First-principles data

Task: estimate the HSE06@PBE result for the (0001) surface of InGaO3 (space group R-3) (19.1 Å film).
Answer: IP 7.48 eV